SrGaH5 (Pnma) / r²SCAN / modulus of rigidity (G): 17 GPa / Young modulus: 41 GPa
InNi₆Ta (No. 194) / r2SCAN+rVV10 / average volume per atom: 12.1 Å3/atom
BiNaRh (No. 62) / Meep, on r2SCAN+rVV10 / extinction ratio of the wire-grid polariser at a wavelength of 193 nm: 16.7 dB / wire-grid transmission for the passed polarisation at 193 nm: 26 %
Na₄O₅W (No. 2) / r2SCAN+rVV10 / maximum acousto-optic figure of merit M_2 for longitudinal waves: 1.34 10⁻¹⁵ s³/kg / maximum Brillouin figure of merit n⁷p²/(ρv): 72.0 10⁻⁹ m² s/kg / pressure coefficient of the mean refractive index: 3.21 10⁻³ per GPa / maximum stress-optic constant C: 4.02 per TPa
Cu₂PrSi₂ (No. 139) / r2SCAN+rVV10, for the best-conducting or the mean polarisation (remark: above a zero of ε1 at 1.12 eV that is too damped to count) / E_pl of the lowest plasmon mode (best-conducting or average polarization): 15.47 eV
ferroelectric LiNbO₃ / HSE06 / 300 K lattice thermal conductivity (LTC) along a from the Peierls–Boltzmann equation using HSE06: 3.57 W/(m·K) / lattice contribution to the thermal conductivity along b at 300 K (Boltzmann transport, HSE06 hybrid functional): 3.57 W/(m·K) / phonon thermal conductivity along c at 300 K from Boltzmann transport calculations with the HSE06 hybrid functional: 4.95 W/(m·K) / Λ_50 at 300 K (phonon BTE, HSE06): 10.6 nm / isotopically pure mean κ_L at 300 K (HSE06, BTE): 4.04 W/(m·K) / relative contribution of four-phonon processes to the scattering of heat-carrying modes at 300 K, from the Boltzmann transport equation with HSE06: 8.0 %; vs lab value: thermal conductivity 4.5 W/(m K) (single crystal, in the basal plane, 300 K), thermal conductivity 4.4 W/(m K) (single crystal, along c, 300 K)
CaNiZn (No. 189) / r²SCAN / bulk modulus B: 68 GPa
GeP₄SnZn₂ (No. 82) / r²SCAN / magnetic moment: 0.00 Bohr magnetons per atom